formula; space group; system; functional; maximum site-projected spin moment [μ_B]
Ba₃SnTi₂O₉; #35; neutral Ba vacancy (VBa) (site 2 of 2), simulation box of 30 atoms; r2SCAN+D3(BJ)-ATM; 0.345